Simulation summary

Formula & Symmetry & Method & Result \\
\hline
V$_4$Mn$_3$GdO$_{12}$ & R-3, #148 & r²SCAN+U & field gradient Vzz (Gd) -2.18 ×10²¹ V/m²; field gradient's asymmetry (Gd) 0.00; quadrupole coupling size (Gd) 66.9 MHz; highest NQR line (Gd) 33.5 MHz; field gradient Vzz (Mn) 11.1 ×10²¹ V/m²; field gradient's asymmetry (Mn) 0.36 \\
Hf$_5$ScN$_5$ & C2/m, #12 & DFT-r2SCAN & field gradient Vzz (Sc) -0.84 ×10²¹ V/m²; field gradient's asymmetry (Sc) 0.37; quadrupole coupling size (Sc) 4.47 MHz; highest NQR line (Sc) 0.944 MHz \\
Ni$_2$TiZr$_2$ & Immm, #71 & DFT-r2SCAN & field gradient Vzz (Zr) -2.52 ×10²¹ V/m²; field gradient's asymmetry (Zr) 0.60; quadrupole coupling size (Zr) 10.7 MHz; highest NQR line (Zr) 3.04 MHz; field gradient Vzz (Ti) 3.97 ×10²¹ V/m²; field gradient's asymmetry (Ti) 0.36 \\
SbSe$_6$IF$_6$ & P2/c, #13 & r²SCAN+rVV10 & field gradient Vzz (Sb) 1.40 ×10²¹ V/m²; field gradient's asymmetry (Sb) 0.93; quadrupole coupling size (Sb) 18.4 MHz; highest NQR line (Sb) 4.91 MHz; field gradient Vzz (I) 141 ×10²¹ V/m²; field gradient's asymmetry (I) 0.04 \\
SrCaLa2S4 & P2/m & r²SCAN+rVV10 & field gradient Vzz (Sr) -0.47 ×10²¹ V/m²; field gradient's asymmetry (Sr) 0.58; quadrupole coupling size (Sr) 3.45 MHz; highest NQR line (Sr) 0.559 MHz; field gradient Vzz (Ca) 0.17 ×10²¹ V/m²; field gradient's asymmetry (Ca) 0.30 \\
IrCaGe$_2$ & Cmcm, #63 & DFT-r2SCAN & field gradient Vzz (Ca) 1.65 ×10²¹ V/m²; field gradient's asymmetry (Ca) 0.02; quadrupole coupling size (Ca) 1.63 MHz; highest NQR line (Ca) 0.349 MHz \\
C$_{12}$H$_{11}$Fe$_2$NO$_8$S$_2$ & P-1, #2 & r²SCAN+rVV10 & field gradient Vzz (N) -12.3 ×10²¹ V/m²; field gradient's asymmetry (N) 0.02; quadrupole coupling size (N) 6.09 MHz; highest NQR line (N) 4.60 MHz \\
Sc$_3$Ge$_2$ & R-3, #148 & DFT-r2SCAN & field gradient Vzz (Ge) 5.74 ×10²¹ V/m²; field gradient's asymmetry (Ge) 0.33; quadrupole coupling size (Ge) 27.2 MHz; highest NQR line (Ge) 4.49 MHz \\